Relaxed structures from a DFT study of an O vacancy near the interface of amorphous SiO2 on β-Ga2O3(-201)

They can include metastable forms and reference structures, such as a clean host or a free molecule. Learned potentials proposed many of the starting structures, and made any amorphous part.

A periodic cell (Ga60O155Si33, charge +1, net moment 1 μB), relaxed in r2SCAN:
248
Lattice="10.5862 0 0 0.3246 10.5813 0 0 0 27.0751" pbc="T T T"
Ga 4.272 6.725 0.087
Si 2.925 9.655 0.095
Ga 7.982 0.583 0.353
Ga 10.286 2.852 0.575
Ga 1.76 4.779 0.694
O 9.79 1.074 0.828
O 3.521 5.207 0.815
O 3.26 8.206 0.812
O 5.884 7.154 0.889
O 7.981 9.412 0.947
O 1.47 2.989 1.026
O 8.934 6.466 1.051
O 10.739 8.839 1.299
O 2.105 0.037 1.354
O 6.949 1.626 1.421
O 6.306 4.448 1.447
Ga 6.306 8.841 1.383
O 4.12 2.367 1.508
O 9.094 3.792 1.56
O 5.078 10.126 1.637
O 0.839 5.991 1.713
Ga 0.155 0.082 2.231
Ga 4.572 4.094 2.214
Ga 7.461 3.214 2.313
Ga 6.62 6.077 2.306
Ga 8.976 8.502 2.312
Ga 5.35 1.232 2.372
Ga 2.477 2.137 2.413
Ga 9.677 5.386 2.504
Ga 1.211 7.52 2.674
Ga 3.536 9.746 2.769
O 7.199 7.975 3.006
O 0.808 1.517 3.271
O 9.555 10.056 3.281
O 2.97 3.719 3.365
O 7.966 5.276 3.442
O 5.107 5.663 3.374
O 1.736 9.22 3.412
O 5.798 2.867 3.473
O 10.011 7.291 3.451
O 3.483 0.84 3.584
O 6.385 0.07 3.664
O 8.549 2.258 3.667
O 0.145 4.357 3.721
O 2.36 6.516 3.749
O 4.571 8.482 3.675
Ga 8.049 0.595 4.207
Ga 10.245 2.659 4.214
Ga 1.843 4.814 4.262
Ga 4.076 6.817 4.3
Ga 6.235 9.012 4.313
Ga 5.593 3.08 5.285
Ga 7.759 5.215 5.296
Ga 1.526 9.41 5.326
Ga 3.413 0.964 5.437
Ga 9.9 7.314 5.353
O 1.022 7.728 5.843
O 3.235 9.822 5.838
O 5.117 1.41 5.912
O 7.283 3.545 5.871
O 9.453 5.627 5.886
O 0.038 0.048 6.028
O 6.567 6.422 6.003
O 8.693 8.527 5.987
O 7.889 0.716 6.075
O 2.229 2.169 6.108
O 10.092 2.807 6.081
O 4.42 4.258 6.072
O 1.672 4.917 6.109
O 3.841 7.015 6.119
O 6.002 9.157 6.112
Ga 0.678 1.575 7.132
Ga 8.293 2.461 7.095
Ga 10.495 4.538 7.128
Ga 5.049 5.781 7.121
Ga 2.076 6.651 7.114
Ga 7.184 7.917 7.133
Ga 4.234 8.791 7.148
Ga 9.372 10.049 7.076
Ga 6.1 0.364 7.17
Ga 2.886 3.678 7.157
O 9.497 1.22 8.107
O 3.27 5.407 8.135
O 0.521 6.078 8.128
O 5.44 7.535 8.108
O 2.666 8.203 8.098
O 7.612 9.671 8.1
O 4.843 10.357 8.121
O 6.783 1.876 8.198
O 1.094 3.319 8.178
O 8.944 3.947 8.175
O 10.415 8.936 8.23
O 1.711 0.476 8.315
O 6.101 4.708 8.311
O 8.25 6.804 8.278
O 3.924 2.601 8.378
Ga 9.932 7.276 8.849
Ga 7.771 5.144 8.927
Ga 1.505 9.391 8.878
Ga 3.376 0.94 9.005
Ga 5.595 3.061 8.991
Ga 9.342 1.341 9.961
Ga 3.124 5.52 10.002
Ga 5.263 7.665 9.983
Ga 7.426 9.815 9.982
Ga 0.948 3.424 10.063
O 6.994 8.08 10.399
O 9.16 10.233 10.395
O 4.826 5.954 10.466
O 0.422 1.759 10.581
O 2.637 3.865 10.615
O 2.009 6.774 10.74
O 9.809 7.307 10.69
O 4.171 8.926 10.667
O 1.309 9.424 10.7
O 5.965 0.373 10.813
O 3.146 1.143 10.807
O 5.612 3.236 10.837
O 7.655 5.198 10.79
O 10.342 4.574 10.926
O 8.312 2.283 11.276
Ga 7.973 7.038 11.623
Ga 10.215 9.172 11.621
Ga 0.487 6.176 11.693
Ga 2.685 8.368 11.74
Ga 5.738 4.92 11.819
Ga 1.485 0.701 11.926
Ga 6.423 1.837 11.986
Ga 3.546 2.802 12.033
Ga 8.762 4.132 12.001
Ga 4.66 10.453 11.968
O 8.636 8.656 12.465
O 6.367 6.479 12.63
O 10.374 0.168 12.651
O 2.936 9.996 12.697
O 4.762 1.586 12.8
O 4.196 4.423 12.842
O 0.693 7.857 12.816
O 1.928 2.305 12.936
O 8.972 5.951 12.95
Ga 9.12 1.404 12.972
O 1.425 5.146 12.992
O 3.657 7.274 12.964
O 6.991 3.692 13.158
O 5.705 9.372 13.171
O 7.469 0.743 13.348
O 9.689 3.101 13.357
Ga 3.089 5.694 13.6
Ga 7.478 9.509 13.568
Ga 0.846 3.54 13.745
Ga 5.375 7.641 13.709
Si 8.417 6.573 14.433
O 7.386 7.846 14.542
Si 0.561 7.878 14.452
Si 6.998 3.863 14.82
O 0.862 9.375 14.925
O 1.684 6.856 15.02
O 9.788 7.216 15.047
O 7.802 5.248 15.166
O 0.735 4.206 15.445
O 4.796 7.273 15.382
O 7.666 2.547 15.508
O 5.499 3.963 15.453
O 9.22 0.367 15.585
O 3.146 5.145 15.618
Si 1.514 5.506 15.939
Si 0.466 10.445 16.061
O 1.107 1.168 16.191
O 3.235 2.75 16.327
Si 4.173 4.057 16.349
Si 8.087 1.256 16.381
Si 4.808 8.054 16.753
O 6.821 0.371 16.881
O 3.849 9.385 16.852
Si 2.076 2.023 17.197
O 6.325 8.517 17.158
O 0.974 5.991 17.351
O 0.524 9.593 17.42
O 8.906 1.68 17.698
O 4.465 4.524 17.874
O 4.208 7.111 17.945
Si 6.7 9.833 18.008
O 8.132 4.112 18.139
O 2.915 1.076 18.177
O 1.244 3.026 18.168
Si 3.757 10.149 18.293
O 9.124 6.443 18.612
Si 4.874 5.871 18.717
O 6.473 6.092 18.657
Si 10.744 6.304 18.717
O 5.313 10.207 18.822
Si 8.467 2.704 18.851
Si 0.973 9.236 18.935
Si 7.899 5.459 19.01
O 7.938 9.562 19.032
O 2.56 9.466 19.176
O 0.71 7.689 19.284
O 7.093 2.193 19.561
Si 0.634 3.469 19.613
O 0.498 5.077 19.694
O 9.749 2.816 19.828
O 10.513 10.124 19.813
O 4.358 5.846 20.242
Si 8.975 9.814 20.263
O 7.873 5.011 20.566
O 1.567 3.061 20.84
O 8.108 0.462 21.141
Si 6.968 1.584 21.071
O 9.088 8.575 21.309
O 5.517 0.939 21.371
O 3.364 10.351 21.735
Si 4.43 5.601 21.848
Si 7.336 4.391 21.966
O 7.391 2.777 22.067
Si 4.151 0.891 22.232
O 3.554 2.37 22.249
Si 2.338 3.41 22.209
O 5.766 4.737 22.155
O 3.04 4.864 22.254
O 0.92 8.853 22.434
Si 9.882 8.692 22.725
O 4.572 6.934 22.764
Si 2.175 9.842 22.776
O 8.355 4.956 23.081
O 1.182 0.652 23.241
O 1.296 3.225 23.468
O 9.369 10.033 23.51
O 9.477 7.359 23.558
O 4.474 0.581 23.796
Si 8.369 6.258 24.032
O 6.864 6.784 24.023
O 3.015 9.196 23.996
Si 5.325 7.201 24.197
Si 0.965 1.849 24.295
O 5.512 8.778 24.542
Si 4.353 9.87 24.634
Si 9.029 0.243 24.916
O 10.045 1.561 24.89
O 4.485 6.526 25.393
O 8.684 5.8 25.546
O 7.704 0.799 25.637
O 9.745 9.622 25.971
O 4.061 10.233 26.19
O 10.77 7.189 26.321
O 1.628 9.422 26.253
O 10.694 4.623 26.716
Si 9.728 5.999 26.736
Si 10.843 8.74 26.697

A periodic cell (Ga60O155Si33), relaxed in r2SCAN:
248
Lattice="10.5862 0 0 0.3246 10.5813 0 0 0 27.0751" pbc="T T T"
Ga 4.281 6.729 0.086
Si 2.929 9.653 0.112
Ga 8.024 0.556 0.361
Ga 10.298 2.792 0.502
Ga 1.754 4.752 0.648
O 3.521 5.199 0.784
O 9.822 1.016 0.86
O 5.908 7.13 0.879
O 3.322 8.227 0.855
O 1.477 2.963 1
O 7.995 9.392 0.967
O 8.92 6.394 1.054
O 10.745 8.764 1.333
O 2.101 0.032 1.37
O 6.965 1.592 1.421
O 6.321 4.415 1.435
Ga 6.319 8.817 1.388
O 4.133 2.349 1.5
O 9.13 3.72 1.564
O 5.097 10.11 1.637
O 0.852 5.932 1.725
Ga 4.58 4.077 2.196
Ga 0.179 0.054 2.259
Ga 7.482 3.182 2.303
Ga 6.648 6.046 2.286
Ga 8.984 8.486 2.341
Ga 5.361 1.212 2.369
Ga 2.481 2.117 2.392
Ga 9.694 5.327 2.488
Ga 1.208 7.486 2.668
Ga 3.551 9.714 2.76
O 7.209 7.946 3.015
O 0.833 1.498 3.294
O 9.574 10.027 3.314
O 2.981 3.699 3.355
O 7.978 5.232 3.437
O 5.119 5.644 3.353
O 1.745 9.197 3.418
O 5.809 2.845 3.469
O 10.016 7.253 3.46
O 3.501 0.816 3.575
O 6.392 0.05 3.677
O 8.551 2.237 3.688
O 0.144 4.338 3.75
O 4.582 8.463 3.689
O 2.366 6.5 3.757
Ga 8.057 0.571 4.216
Ga 10.254 2.633 4.215
Ga 1.852 4.79 4.253
Ga 4.089 6.791 4.291
Ga 6.249 8.988 4.319
Ga 5.603 3.058 5.277
Ga 7.769 5.189 5.288
Ga 1.534 9.39 5.321
Ga 3.42 0.945 5.421
Ga 9.91 7.288 5.352
O 5.119 1.394 5.923
O 7.285 3.528 5.887
O 9.452 5.609 5.908
O 1.027 7.712 5.86
O 3.239 9.808 5.851
O 0.049 0.025 6.042
O 6.58 6.399 6.008
O 8.706 8.502 6.002
O 7.893 0.695 6.089
O 2.241 2.146 6.115
O 10.098 2.786 6.091
O 4.432 4.237 6.074
O 1.683 4.896 6.11
O 3.853 6.995 6.117
O 6.011 9.139 6.123
Ga 0.688 1.553 7.132
Ga 8.303 2.441 7.098
Ga 10.505 4.516 7.127
Ga 5.061 5.761 7.116
Ga 2.087 6.63 7.109
Ga 7.195 7.896 7.134
Ga 4.245 8.773 7.145
Ga 9.382 10.027 7.08
Ga 6.109 0.344 7.17
Ga 2.897 3.658 7.151
O 9.506 1.2 8.114
O 3.281 5.388 8.136
O 0.535 6.054 8.139
O 5.449 7.516 8.112
O 2.68 8.18 8.108
O 7.62 9.652 8.108
O 4.855 10.335 8.135
O 6.793 1.855 8.212
O 1.104 3.3 8.182
O 8.956 3.922 8.194
O 10.421 8.92 8.249
O 1.717 0.462 8.329
O 6.105 4.694 8.324
O 8.254 6.788 8.297
O 3.929 2.588 8.389
Ga 9.942 7.253 8.849
Ga 7.779 5.123 8.93
Ga 1.517 9.371 8.877
Ga 3.385 0.924 9.005
Ga 5.603 3.043 8.993
Ga 9.343 1.336 9.959
Ga 3.129 5.509 9.997
Ga 5.268 7.656 9.98
Ga 7.428 9.808 9.981
Ga 0.951 3.414 10.06
O 6.993 8.076 10.415
O 9.157 10.232 10.411
O 4.827 5.949 10.478
O 0.421 1.754 10.594
O 2.637 3.86 10.624
O 2.018 6.764 10.747
O 9.814 7.296 10.695
O 4.178 8.915 10.676
O 1.316 9.415 10.704
O 5.968 0.363 10.822
O 3.151 1.135 10.811
O 5.612 3.226 10.844
O 7.657 5.188 10.798
O 10.347 4.565 10.935
O 8.314 2.277 11.283
Ga 7.979 7.029 11.624
Ga 10.22 9.164 11.619
Ga 0.493 6.168 11.693
Ga 2.69 8.36 11.743
Ga 5.744 4.912 11.821
Ga 1.489 0.691 11.925
Ga 6.424 1.829 11.99
Ga 3.552 2.793 12.03
Ga 8.767 4.125 12.005
Ga 4.665 10.445 11.97
O 8.647 8.643 12.475
O 6.373 6.47 12.641
O 10.38 0.159 12.655
O 2.94 9.988 12.702
O 4.765 1.578 12.807
O 4.202 4.412 12.848
O 0.698 7.85 12.817
O 1.935 2.296 12.941
Ga 9.124 1.396 12.964
O 1.427 5.141 12.998
O 8.975 5.942 12.957
O 3.661 7.268 12.974
O 6.991 3.689 13.166
O 5.71 9.367 13.178
O 7.474 0.736 13.352
O 9.692 3.092 13.363
Ga 3.094 5.683 13.596
Ga 7.485 9.503 13.568
Ga 0.85 3.531 13.744
Ga 5.38 7.636 13.712
Si 8.419 6.569 14.436
Si 0.562 7.878 14.451
O 7.391 7.843 14.55
Si 6.996 3.863 14.826
O 0.858 9.379 14.918
O 1.686 6.86 15.022
O 9.792 7.212 15.049
O 7.801 5.247 15.173
O 0.736 4.203 15.442
O 4.809 7.281 15.389
O 7.662 2.546 15.511
O 5.497 3.962 15.462
O 9.213 0.362 15.59
O 3.144 5.145 15.616
Si 1.51 5.507 15.934
Si 0.463 10.448 16.056
O 1.095 1.179 16.188
O 3.23 2.749 16.332
Si 8.083 1.256 16.387
Si 4.167 4.057 16.353
Si 4.815 8.065 16.759
O 6.814 0.378 16.889
O 3.855 9.395 16.852
Si 2.062 2.031 17.203
O 6.327 8.526 17.184
O 0.956 5.993 17.339
O 0.533 9.589 17.408
O 8.905 1.684 17.699
O 4.45 4.529 17.876
O 4.2 7.117 17.937
Si 6.694 9.851 18.029
O 8.109 4.104 18.148
O 2.889 1.072 18.179
O 1.239 3.04 18.171
Si 3.747 10.152 18.297
O 9.096 6.446 18.586
Si 4.851 5.878 18.722
O 6.452 6.084 18.678
Si 10.716 6.307 18.699
O 5.301 10.225 18.827
Si 8.462 2.699 18.862
Si 0.969 9.231 18.926
Si 7.884 5.455 19.016
O 7.927 9.602 19.061
O 2.556 9.45 19.171
O 0.689 7.687 19.266
O 7.097 2.175 19.576
Si 0.63 3.483 19.623
O 0.461 5.088 19.679
O 9.751 2.814 19.824
O 10.516 10.124 19.794
O 4.303 5.872 20.232
Si 8.987 9.836 20.282
O 7.885 5.014 20.571
O 1.567 3.122 20.847
Si 6.994 1.577 21.099
O 8.185 0.507 21.162
O 9.073 8.585 21.31
O 5.594 0.837 21.407
O 3.395 10.386 21.708
Si 4.395 5.641 21.842
O 3.684 2.435 21.999
Si 7.3 4.417 21.968
O 7.325 2.808 22.076
O 5.744 4.804 22.129
Si 4.179 0.93 22.19
Si 2.409 3.396 22.205
O 3.038 4.886 22.283
O 0.924 8.83 22.379
O 0.875 0.799 22.602
Si 2.04 10.024 22.624
O 4.531 6.985 22.737
Si 9.9 8.676 22.716
O 8.247 5.016 23.114
Si 0.142 2.066 23.395
O 1.492 3.089 23.508
O 9.488 7.337 23.539
O 9.391 9.983 23.548
O 4.396 0.764 23.799
Si 8.309 6.33 24.041
O 6.845 6.983 24.037
O 2.748 9.611 24.022
Si 5.269 7.316 24.161
O 5.284 8.912 24.395
Si 4.19 10.06 24.602
O 10.389 1.314 24.912
Si 9.182 0.192 24.959
O 4.484 6.619 25.383
O 8.614 5.84 25.549
O 7.882 0.857 25.649
O 9.744 9.523 26.01
O 4.013 10.308 26.2
O 10.775 7.107 26.341
O 1.645 9.303 26.305
O 10.659 4.578 26.686
Si 9.691 5.947 26.723
Si 10.85 8.653 26.731

A periodic cell (Ga60O155Si33, charge +1, net moment 1 μB), relaxed in r2SCAN:
248
Lattice="10.5862 0 0 0.3246 10.5813 0 0 0 27.0751" pbc="T T T"
Ga 4.085 6.803 0.317
Ga 7.969 0.575 0.409
Ga 10.229 2.862 0.67
Ga 1.74 4.721 0.691
O 9.77 1.065 0.844
O 3.492 5.133 0.836
O 5.801 7.154 0.919
O 8.018 9.374 0.903
O 1.442 2.934 0.983
O 8.97 6.53 1.053
O 2.027 0.316 1.209
O 10.767 8.866 1.266
O 6.902 1.624 1.413
O 2.995 8.003 1.353
Ga 6.345 8.821 1.357
O 4.088 2.35 1.476
O 6.275 4.45 1.461
O 5.074 10.087 1.479
O 9.042 3.84 1.581
O 0.822 5.935 1.694
Ga 4.54 4.062 2.219
Ga 0.108 0.05 2.32
Ga 7.412 3.214 2.328
Ga 6.561 6.075 2.34
Ga 9.009 8.419 2.276
Ga 5.281 1.183 2.352
Ga 2.449 2.086 2.41
Ga 1.458 7.512 2.444
Ga 3.523 9.557 2.482
Ga 9.673 5.439 2.553
O 7.192 7.962 2.982
O 0.763 1.526 3.282
O 1.697 9.3 3.333
O 9.492 10.016 3.267
O 2.931 3.673 3.362
O 5.058 5.639 3.39
O 10.042 7.263 3.414
O 3.463 0.715 3.458
O 5.752 2.843 3.463
O 7.936 5.286 3.453
O 6.344 0.044 3.609
O 8.518 2.233 3.642
O 10.705 4.343 3.72
O 4.555 8.481 3.67
O 2.319 6.51 3.784
Ga 7.999 0.573 4.184
Ga 10.2 2.659 4.222
Ga 1.82 4.801 4.252
Ga 4.041 6.825 4.295
Ga 6.205 8.995 4.292
Ga 3.399 0.917 5.32
Ga 5.577 3.066 5.28
Ga 7.755 5.213 5.308
Ga 9.918 7.308 5.296
Ga 1.527 9.403 5.25
O 1.019 7.745 5.847
O 3.215 9.809 5.833
O 5.088 1.381 5.864
O 7.274 3.531 5.855
O 9.454 5.628 5.88
O 0.033 0.032 5.996
O 7.868 0.699 6.05
O 6.557 6.412 6.009
O 8.699 8.503 5.975
O 2.238 2.132 6.066
O 10.075 2.797 6.079
O 4.415 4.246 6.072
O 1.662 4.899 6.104
O 3.833 7.011 6.119
O 5.999 9.149 6.097
Ga 9.371 10.029 7.042
Ga 6.08 0.349 7.139
Ga 0.683 1.549 7.093
Ga 8.283 2.448 7.085
Ga 2.878 3.653 7.128
Ga 10.491 4.533 7.12
Ga 5.036 5.776 7.118
Ga 2.067 6.65 7.099
Ga 7.184 7.91 7.118
Ga 4.219 8.785 7.136
O 9.485 1.206 8.085
O 3.263 5.397 8.125
O 0.521 6.068 8.129
O 5.434 7.533 8.101
O 2.665 8.189 8.11
O 7.606 9.665 8.081
O 4.838 10.344 8.117
O 6.761 1.866 8.171
O 1.092 3.3 8.158
O 8.936 3.936 8.171
O 10.402 8.936 8.232
O 1.696 0.472 8.309
O 6.093 4.703 8.311
O 8.242 6.798 8.281
O 3.913 2.594 8.369
Ga 9.927 7.27 8.836
Ga 7.764 5.138 8.921
Ga 1.497 9.383 8.863
Ga 3.365 0.932 8.984
Ga 5.584 3.054 8.979
Ga 9.338 1.341 9.936
Ga 0.946 3.423 10.043
Ga 3.119 5.522 9.986
Ga 5.259 7.666 9.97
Ga 7.42 9.817 9.957
O 6.988 8.085 10.396
O 9.147 10.243 10.395
O 4.818 5.958 10.469
O 0.409 1.765 10.576
O 2.628 3.871 10.614
O 9.811 7.308 10.685
O 4.17 8.921 10.675
O 1.306 9.425 10.692
O 5.965 0.37 10.81
O 3.138 1.143 10.793
O 5.609 3.236 10.83
O 7.654 5.199 10.789
O 2.014 6.771 10.757
O 10.349 4.575 10.928
O 8.31 2.289 11.269
Ga 7.971 7.042 11.611
Ga 10.213 9.176 11.607
Ga 0.484 6.182 11.696
Ga 2.682 8.37 11.742
Ga 5.736 4.922 11.813
Ga 1.48 0.7 11.91
Ga 6.416 1.837 11.976
Ga 3.538 2.801 12.021
Ga 8.765 4.139 11.993
Ga 4.654 10.452 11.955
O 8.637 8.658 12.459
O 10.372 0.168 12.646
O 6.364 6.482 12.627
O 2.93 10.002 12.692
O 4.755 1.587 12.79
O 4.195 4.418 12.845
O 0.698 7.871 12.825
Ga 9.12 1.412 12.941
O 1.921 2.308 12.934
O 8.976 5.961 12.947
O 1.416 5.16 13.015
O 3.65 7.285 12.993
O 6.976 3.708 13.169
O 5.694 9.379 13.175
O 7.472 0.754 13.351
O 9.683 3.108 13.357
Ga 7.471 9.521 13.541
Ga 3.092 5.69 13.59
Ga 0.841 3.544 13.747
Ga 5.379 7.643 13.712
Si 8.417 6.594 14.422
Si 0.563 7.905 14.46
O 7.378 7.861 14.528
Si 6.989 3.891 14.826
O 0.886 9.402 14.942
O 9.778 7.255 15.044
O 1.665 6.876 15.055
O 7.802 5.273 15.166
O 4.822 7.26 15.399
O 7.662 2.575 15.515
O 5.504 3.999 15.505
O 0.745 4.202 15.46
O 9.265 0.416 15.6
O 3.146 5.175 15.648
Si 1.508 5.515 15.95
Si 0.494 10.464 16.086
O 1.148 1.171 16.307
Si 8.115 1.293 16.377
O 3.24 2.813 16.428
Si 4.183 4.119 16.407
Si 4.854 8.068 16.751
O 3.91 9.415 16.827
O 6.866 0.387 16.888
O 6.383 8.514 17.137
Si 2.122 2.036 17.301
O 0.964 5.964 17.38
O 0.503 9.577 17.43
O 8.93 1.752 17.691
O 4.476 4.608 17.935
O 4.246 7.186 17.992
Si 6.753 9.828 17.99
O 3.021 1.09 18.23
O 8.139 4.194 18.154
O 1.315 2.991 18.347
Si 3.815 10.145 18.282
O 9.15 6.485 18.691
Si 8.476 2.773 18.834
Si 4.87 5.947 18.798
O 6.474 6.155 18.786
Si 10.77 6.313 18.754
O 5.368 10.164 18.823
Si 1.003 9.239 18.928
O 7.999 9.573 19.012
Si 7.911 5.513 19.07
O 2.592 9.47 19.136
O 0.759 7.696 19.308
O 7.096 2.262 19.526
Si 0.626 3.492 19.732
O 0.537 5.103 19.755
O 10.568 10.139 19.835
O 9.724 2.865 19.857
Si 9.013 9.852 20.249
O 4.317 5.949 20.328
O 7.909 5.029 20.618
Si 6.973 1.626 21.015
O 8.125 0.513 21.1
O 1.399 3.111 21.094
O 5.509 0.965 21.21
O 9.094 8.621 21.31
O 3.338 10.337 21.67
Si 4.418 5.661 21.934
Si 7.318 4.418 21.996
Si 4.178 0.858 22.104
O 7.344 2.797 22.064
O 3.56 2.329 22.205
O 5.756 4.791 22.171
Si 2.38 3.397 22.331
O 3.061 4.851 22.355
O 0.91 8.831 22.484
Si 9.847 8.716 22.741
Si 2.194 9.8 22.741
O 4.529 6.944 22.932
O 8.281 5 23.149
O 1.217 0.62 23.248
O 9.383 10.099 23.493
O 4.645 0.488 23.61
O 9.339 7.428 23.583
O 1.524 3.135 23.756
O 3.076 9.236 23.967
Si 8.282 6.293 24.12
O 6.751 6.742 24.249
Si 0.96 1.743 24.324
Si 5.218 7.205 24.416
Si 4.405 9.944 24.59
O 5.469 8.787 24.799
Si 9.04 0.212 24.947
O 10.088 1.547 24.958
O 8.725 5.842 25.589
O 4.279 6.632 25.583
O 7.733 0.762 25.669
O 9.866 9.592 25.917
O 3.67 0.114 25.997
O 1.754 9.389 26.244
O 0.282 7.175 26.324
Si 2.252 0.086 26.717
O 10.677 4.596 26.71
Si 0.35 8.724 26.705
Si 9.785 6.015 26.771
